DFT results

According to GGA-PBEsol, monoclinic Ag2CS3 (P2_1/m, #11) has an energy of formation of 0.14 eV per atom.

At the GGA-PBEsol level, monoclinic MgCd3STe3 (Pm, #6) shows an energy of formation of -0.54 eV per atom.

According to rev-vdW-DF2, tetragonal Ti2Ru (P4/mmm, #123) (remark: doubtful: it includes the strain energy of another functional's geometry) has an energy of formation of -0.51 eV per atom.

According to GGA-PBEsol, monoclinic NaLiCa2AsP (Pm, #6) (m/n superlattice, m = 2, n = 2) has an energy of formation of -0.89 eV per atom.

At the r²SCAN level, Hg5ZnS5Te (Cm) shows an energy of formation of -0.26 eV per atom.

At the SevenNet-l3i5 (machine-learned potential) level, YAg4Al (F-43m) shows an energy of formation of -0.15 eV per atom.

At the SCAN level, orthorhombic ordered MnSb0.2As0.8 (Immm, #71) (remark: doubtful: it includes the strain energy of another functional's geometry) shows an energy of formation of -0.31 eV per atom.

At the mBEEF level, tetragonal ScZrGa (P4/nmm, #129) shows an energy of formation of -0.43 eV per atom.